DFT results

Formula  Space group  Case  Functional  Remark  Result
InGaZnO₄  P2/m  Ga-site Re, chemically ordered cations, lowest-energy relaxed structure in each charge state  HSE  the supercell may bias an open shell's anisotropy; not checked against measurements  CTL (+4/+3) referenced to the valence band edge, cell volume changed hydrostatically by -1.5% 0.408 eV; thermodynamic transition level ε(+4/+3) relative to the valence band maximum under -2% biaxial strain in the (001) plane 0.619 eV; thermodynamic transition level ε(+4/+3) relative to the valence band maximum under +2% biaxial strain in the (001) plane 0.562 eV; Fermi level above EV at which the stable charge state changes between +4 and +3, at -1% strain under uniaxial stress along [100] 0.506 eV; Fermi level above EV at which the stable charge state changes between +4 and +3, at +1% strain under uniaxial stress along [100] 0.539 eV
4H-SiC  P63mc  interstitial O, in its lowest form at each charge  HSE  not checked against measurements  CTL (+1/0) referenced to the valence band edge, cell volume changed hydrostatically by -1.5% 0.427 eV; CTL (+1/0) referenced to the valence band edge, cell volume changed hydrostatically by +1.5% 0.432 eV; thermodynamic transition level ε(+1/0) relative to the valence band maximum under +2% biaxial strain in the (001) plane 0.731 eV; Fermi level above EV at which the stable charge state changes between +1 and 0, for the lowest-energy defect orientation at -1% strain under uniaxial stress along [100] 0.366 eV; Fermi level above EV at which the stable charge state changes between +1 and 0, for the lowest-energy defect orientation at +1% strain under uniaxial stress along [100] 0.519 eV
polar orthorhombic HfO₂  Pca2₁  Hf-site Ti, most stable configuration of each charge state  HSE  the supercell may bias an open shell's anisotropy; not checked against measurements  CTL (0/-1) referenced to the valence band edge, cell volume changed hydrostatically by -1.5% 3.779 eV; CTL (0/-1) referenced to the valence band edge, cell volume changed hydrostatically by +1.5% 3.674 eV; thermodynamic transition level ε(0/-1) relative to the valence band maximum under -2% biaxial strain in the (001) plane 3.805 eV; thermodynamic transition level ε(0/-1) relative to the valence band maximum under +2% biaxial strain in the (001) plane 3.724 eV; Fermi level above EV at which the stable charge state changes between 0 and -1, at -1% strain under uniaxial stress along [100] 3.697 eV; Fermi level above EV at which the stable charge state changes between 0 and -1, at +1% strain under uniaxial stress along [100] 3.741 eV